Computed values

Q: What does DD-PBE0 give for interstitial Cl in amorphous Ga2O3 (mean over sites, Fermi level at the conduction band minimum, against ½Cl2) (remark: a learned potential made the glass; not checked against measurements)?
A: The defect formation energy E^f[X^q] for q = -1 is -1.78 eV.

Task: estimate the r2SCAN + transition-state theory with r2SCAN vibrations result for Os$_2$Al$_3$ (space group I4/mmm, No. 139) (stoichiometric composition) (remark: this method missed its lab check on diffusion in compounds; a lower path may exist; uses lower magnetic states in which it wasn't relaxed).
Answer: local Arrhenius slope −k$_B$ ∂ln D/∂(1/T) at 300 °C for net-transport, non-tracer D of whole formula units within the basal plane 4.39 eV, log10[D$_f$.u. (cm² s⁻¹)] for net mass transport, not tracer diffusion, at 100 °C, ⊥ c -61.6, log10[D$_f$.u. (cm² s⁻¹)] for net mass transport, not tracer diffusion, at 300 °C, ⊥ c -41.0, log10[D$_f$.u. (cm² s⁻¹)] for net mass transport, not tracer diffusion, at 400 °C, ⊥ c -35.2, frequency factor for net diffusion of entire formula units perpendicular to the c axis (not tracer diffusion) 0.004 cm²/s and diffusional activation volume, net transport of stoichiometric formula units rather than tracer, in-plane (basal) 0.95 atomic volumes

Q: What does DD-RSH-CAM give for N$_{i}$ in 4H-SiC (remark: a lower state may be missing; a charge may not be stable; this method missed its lab check)?
A: The highest stable charge state is 2 e.

Q: What does rev-vdW-DF2 give for Si-terminated CoSi$_2$(111) with one Co atom 0.7 Å below the surface replaced by Ag (structural relaxation displaces silver from the site)?
A: The Ag z-coordinate relative to the top atoms of the clean slab (positive towards vacuum) is 1.20 Å, the off-center displacement of Ag is 1.89 Å, the d$_{min}$(Ag–Si) is 2.55 Å, the QTAIM charge of Ag is -0.15 e and the max. host atom displacement is 0.10 Å.

Task: estimate the ωB97M-V//ωB97X-D3(BJ) result for gaseous Ru(PhEt) (name: (ethylbenzene)ruthenium) (remark: the singlet is spin-contaminated, so the true gap is probably about twice this).
Answer: singlet energy relative to the triplet (without ZPE) 0.31 eV

Task: estimate the ωB97M-V//ωB97X-D3(BJ) result for gaseous Ga(OiPr)2 (name: diisopropoxogallium).
Answer: Ga 4s character of the vertically ionized orbital 36 %, O 2p character of the vertically ionized orbital 32 %, Ga 4p character of the vertically ionized orbital 15 %, C 2p character of the vertically ionized orbital 6 %, fraction of the orbital vacated by vertical ionization not spanned by the occupied free-atom shells 7 % and RMS radius of the orbital vacated by vertical ionization 1.9 Å

Q: What does r2SCAN with spin–orbit coupling + Boltzmann transport with a constant mean free path give for PtTe (space group R$\bar{3}$m, No. 166) (after r2SCAN structural relaxation) (remark: the same calculation in r2SCAN missed its lab check; without dispersion, so weakly bound layers or chains may lie too far apart)?
A: The n$_H$(295 K) from the magnitude of the mean Hall coefficient is 3.67 ×10²² cm⁻³ and the Hall mobility μ$_H$ at 295 K per nanometer of mean free path is 1.32 cm2/V·s.

Task: estimate the ωB97M-V/SMD//B3LYP-D4 with no outer waters result for [Au(C$_3$H$_4$N$_2$)(OH)](aq) (linear, singlet, ligand bound by 1 ring N, protonated at ring N; ligand, in any protonation state: pyrazole).
Answer: intrinsic atomic orbital partial charge on gold 0.47 e, intrinsic atomic orbital charge on the pyrazole ligand 0.23 e, net charge of the coordinated OH group in the intrinsic atomic orbital basis -0.70 e and IAO partial charge of the most positively charged hydrogen atom 0.381 e

Q: What does ωB97M-V//ωB97X-D3(BJ) give for the reaction CHBr$_3$⁺(g, rearranged) → CBr$_3$⁺(g) + H(g) (remark: not checked against measurements)?
A: The 0 K dissociation energy is 1.66 eV.

Q: What does scalar-relativistic LDA give for a single gas-phase pair of neutral Zn and Pd atoms (state: lowest found, energy reference: free atoms) (remark: not checked against measurements)?
A: The E$_{int}$ at R = 2.2 Å is -1.804 eV.

Task: estimate the CCSD(T)//ωB97X-D3(BJ) result for dissociative ionization of gaseous GaH$_2$Br into GaH$_2$ + Br⁺ + 2 e⁻ by electron impact (remark: not checked against measurements).
Answer: 0 K thermochemical threshold energy 15.64 eV

Q: What does r2SCAN+rVV10 give for monoclinic P21/c HfO$_2$ co-doped with Lu (12.5%) and Ta (12.5%) on the cation sublattice (σ = 0, single SQS configuration, Hf$_{24}$Lu$_4$Ta$_4$O$_{64}$)?
A: The mean Lu charge state from Bader partitioning, positive for electron loss is 2.21 e, the mean Hf charge state from Bader partitioning, positive for electron loss is 2.72 e, the mean Ta charge state from Bader partitioning, positive for electron loss is 3.04 e and the mean O charge state from Bader partitioning, positive for electron loss is -1.35 e.

Q: What does r2SCAN+rVV10 give for the reaction Si-O + H2O → Si-OH + H-O of one molecule with one Si-O bond in compacted SiO$_2$ glass (one bond selected for low E$_{TS}$, r = 1.62 Å, CN(attacked Si) = 4 O, CN(leaving O) = 2 Si, θ(Si–O–Si) = 138°) (remark: barely checked against measurements; the glass is a bond-switching model; probably about 0.2 eV too low, to judge by coupled cluster on molecules)?
A: The relative TS energy ΔE$_{TS}$ (w.r.t. the gas-phase reactant and guest-free glass) is 0.27 eV and the activation barrier ΔE‡ referenced to the molecule's most stable precursor state at the bond is 0.76 eV.

Task: estimate the ωB97M-V//ωB97X-D3(BJ) result for the gas-phase dissociative ionization e⁻ + NbOCl3 → NbOCl2⁺ + Cl + 2 e⁻ (remark: not checked against measurements).
Answer: 0 K thermochemical threshold energy 13.13 eV

Q: What does r2SCAN meta-GGA give for an O atom (neighbours Zn at 1.90 Å (which has 4 O), Zn at 2.01 Å (4 O), In at 2.17 Å (5 O), In at 2.25 Å (5 O); 2.56 Å from the defect) at an O vacancy holding two H (charge 0; as two H on metals; the missing O was bonded to 1 In, 1 Ga and 2 Zn; nearest metals In at 1.9 Å, Ga at 2.0 Å, Zn at 2.1 Å, Zn at 2.2 Å and Zn at 3.6 Å) in amorphous In-Ga-Zn oxide (In:Ga:Zn = 2:1:1) (remark: such values missed their lab check; a learned potential made the glass)?
A: The ¹⁷O quadrupole coupling constant (C_Q) is 3.51 MHz and the EFG tensor asymmetry is 0.24.

Task: estimate the DD-PBE0 on HSE06 geometries result for the V$_{In}$-F$_{O}$ complex in cubic In$_2$O$_3$ (q = -1, S = 1/2, 6-fold coordinated In site with a mean O–In distance of 2.19 Å, approximate C1 symmetry) (remark: this charge is never the stable one).
Answer: net spin magnetization summed over all F sites 0.00 electrons, net spin magnetization summed over all In sites -0.02 electrons and net spin magnetization summed over all O sites 1.02 electrons

Q: What does HSE06 on r2SCAN geometries give for an O atom (neighbours Ga at 1.84 Å (which has 4 O), Zn at 1.94 Å (4 O), Zn at 1.94 Å (4 O); 2.58 Å from the defect) at an O vacancy holding one H (charge -1; as H on metal; the missing O was bonded to 1 In and 2 Zn; nearest metals Zn at 1.9 Å, Zn at 2.3 Å, Zn at 2.9 Å, In at 2.9 Å and Zn at 3.3 Å) in amorphous In-Ga-Zn-O (In:Ga:Zn = 1:1:2) (remark: such values missed their lab check; a learned potential made the glass; it may ionize in a larger cell; metals trap two of the electrons, and in HSE06 such forms are almost never as stable as charge +1; includes a lasting rearrangement of the glass)?
A: The ¹⁷O quadrupole coupling constant (C_Q) is 4.41 MHz and the EFG tensor asymmetry is 0.52.

Task: estimate the r2SCAN+rVV10//rev-vdW-DF2 result for CH3CH2C(O)CHCCHC adsorbed on Ru(0001) (remark: the same calculation in rev-vdW-DF2 missed its lab check).
Answer: ΔE$_{form}$ with CH$_4$, H$_2$O and H$_2$ gases as the energy reference 6.03 eV

Task: estimate the r2SCAN+rVV10 result for AlN in the flat-layer P6_3/mmc-type hexagonal structure (planarity imposed), 4.17% of cation sites occupied by La (σ = 0, single SQS configuration, Al$_{46}$La$_2$N$_{48}$).
Answer: volume/cation 20.34 Å³ and axial ratio 1.276

Task: estimate the DFT-LDA result for HfO$_2$ in space group Pca2₁ (No. 29) (coherent (nucleation-free) switching through Pbcm, oxygen shifting across the cation planes, (101) film, +2% biaxial strain) (remark: not checked against measurements).
Answer: ferroelectric switching barrier 198.3 meV per formula unit and switched charge density along c divided by two (P$_s$) 69.8 μC/cm2

Q: What does ωB97M-V/C-PCM//B3LYP-D4 give for hydrolytic cleavage of the silicon–oxygen bond of the SiO$_2$ model compound Si(OH)$_3$-OSi(OH)$_3$ facilitated by aqueous H$_2$SO$_4$ (associative reaction path, 1 M etchant as a preformed complex, 3 added explicit waters) (remark: this method missed its lab check)?
A: The ΔG$_{RC}$ relative to isolated reactants (T = 25 °C) is 3.8 kJ/mol, the ΔG(INT1, adduct) at 25 °C relative to separated reactants is 51.2 kJ/mol, the ΔG of TS2 vs. separated reactants (H transfer, 25 °C) is 61.2 kJ/mol, the ΔG(IM2) relative to isolated reactants (adduct, T = 25 °C) is 62.0 kJ/mol, the ΔG(TS3, Si–O cleavage + H transfer) vs. separated reactants at 25 °C is 64.9 kJ/mol and the ΔG of the product complex vs. separated reactants (25 °C) is 35.3 kJ/mol.

Q: What does r2SCAN meta-GGA give for an O atom (bonded to 2 In and 1 Zn; 3.98 Å from the defect) at an O vacancy (charge 0; the missing O was bonded to 1 In and 3 Zn; nearest metals In at 1.9 Å, Zn at 2.0 Å, Zn at 2.5 Å, Zn at 2.6 Å and Zn at 3.3 Å) in amorphous In-Zn oxide (In:Zn = 1:2) (remark: not checked against measurements; a learned potential made the glass; the structure isn't a minimum in HSE06; includes a lasting rearrangement of the glass; with the core hole its sign may differ)?
A: The initial-state O 1s core-level binding energy shift relative to the O average in the defect-free film is -0.29 eV and the initial-state ΔBE(O 1s) vs. the same atom without the defect is -0.17 eV.

Task: estimate the r2SCAN+rVV10 result for polar orthorhombic (Pca21) ZrO2 with In on 12.5% of the cation sites and Ta on 12.5% of the cation sites (stress-free, one quasi-random Zr24In4Ta4O64 cell) (remark: not checked against measurements).
Answer: calculated band-gap energy (counting any defect levels) 4.1 eV

Q: What does rev-vdW-DF2//r2SCAN+rVV10 give for the reaction Hf(NMe2)4 → Hf(NMe2)3* + NMe2* (Hf(NMe2)4 = tetrakis(dimethylamido)hafnium) at a full inhibitor layer of acetylacetone (enol) (bound by Hacac → C5H7O2* + ½ H2; 2.7 per nm²) on bare (0001) face of cobalt (1.47 nm² supercell) (remark: not checked against measurements; a structure isn't fully relaxed; from a constrained structure, not a true saddle)?
A: The transition-state energy referenced to the reactants at infinite separation is 3.11 eV and the activation barrier from the adsorbed state is 3.72 eV.

Q: What does transition-state theory on HSE06-D3(BJ)//r2SCAN+rVV10 give for the reaction N-H* + N-Hf(NH2)3* → (N)2Hf(NH2)2* + NH3 (condensation; following N-H* + HfCl4 → N-HfCl3* + HCl and then N-HfCl3* + NH3 → N-HfCl2(NH2)* + HCl and then N-HfCl2(NH2)* + NH3 → N-HfCl(NH2)2* + HCl and then N-HfCl(NH2)2* + NH3 → N-Hf(NH2)3* + HCl; the grafted Hf is bonded to one NH and one NH2 of the surface) on AlN(10-10), with one NH2 on each top Al and one H on each top N (0.93 nm² cell) (remark: not checked against measurements; the products lie above the transition state)?
A: The base-10 logarithm of the barrier-crossing rate constant in s⁻¹ at 100 °C is 7.2, the base-10 logarithm of the barrier-crossing rate constant in s⁻¹ at 200 °C is 8.3, the base-10 logarithm of the barrier-crossing rate constant in s⁻¹ at 300 °C is 8.9 and the base-10 logarithm of the barrier-crossing rate constant in s⁻¹ at 400 °C is 9.4.

Task: estimate the ωB97M-V//ωB97X-D3(BJ) result for the gas-phase dissociation Ta(SiH3)Cl4⁻ → TaCl4 + SiH3⁻ (remark: not checked against measurements).
Answer: 0 K dissociation energy 2.91 eV

Task: estimate the scalar-relativistic MP2 result for a single gas-phase pair of neutral H and Br atoms (head-on impact, CM-frame energies, lowest electronic state obtained) (remark: not checked against measurements).
Answer: r$_{min}$(E = 1 eV) 0.995 Å, r$_{min}$(E = 3 eV) 0.946 Å, r$_{min}$(E = 10 eV) 0.835 Å, r$_{min}$(E = 30 eV) 0.677 Å, r$_{min}$(E = 100 eV) 0.4679 Å and r$_{min}$(E = 300 eV) 0.2978 Å

Task: estimate the a collision-limit estimate on r2SCAN-D4//PBE0-D3(BJ) with Lindemann falloff result for the gas-phase reaction CHCCHCO → CHCCH + CO (remark: not checked against measurements; the products need a change of spin).
Answer: log10 of the upper limit to the rate constant in s⁻¹ at 300 °C in 100 Pa of N$_2$ -4.5

Task: estimate the r2SCAN + Landauer transport result for the Si-terminated fluorite NiSi2(111) / about 10 Å of melt-quenched TaN / Si-terminated fluorite NiSi2(111) junction (mean of 3 small samples, listed from the bottom up, close-packed rows parallel, the two leads twinned) (remark: this method missed its lab check on sharp joins of pure metals; a learned potential made the glass).
Answer: ASR (area-specific resistance) 9.70 fΩ m²

Q: What does DFT (PBEsol) give for polar orthorhombic (Pca21) HfO2 with Ca on 3.12% of the cation sites and compensating vacancies on 1.56% of the O sites ((111) film at -2% biaxial strain, one quasi-random Hf31CaO63 cell, uniform polarization reversal with oxygen crossing the cation planes, through Pbcm) (remark: the same calculation in r2SCAN+rVV10 missed its lab check; real films switch at far lower fields)?
A: The intrinsic coercive field from max. dE/dP along the path, forward switching is 18.6 MV/cm and the E$_c$,int from the path's maximum slope, backward direction is 21.6 MV/cm.

Q: What does CCSD(T)//PBE0-D3(BJ) give for the gas-phase reaction AsH2(OiPr) → AsH3 + Me2CO (remark: not checked against measurements)?
A: The single-step enthalpy barrier at 298 K is 274.1 kJ/mol.

Q: What does r2SCAN meta-GGA give for an O atom (bonded to 1 In and 2 Zn; 3.03 Å from the defect) at interstitial H (charge -1; as a hydroxyl; nearest metals Ga at 2.3 Å, Zn at 2.5 Å, Ga at 2.7 Å, Ga at 2.8 Å and Zn at 3.0 Å) in a-InGaZnO$_4$ at a low density of 4.75 g/cm³ (remark: such values missed their lab check; a learned potential made the glass; it may ionize in a larger cell; metals trap two of the electrons, and in HSE06 such forms are almost never as stable as charge +1; includes a lasting rearrangement of the glass)?
A: The ¹⁷O quadrupole coupling constant (C_Q) is 4.23 MHz and the EFG tensor asymmetry is 0.07.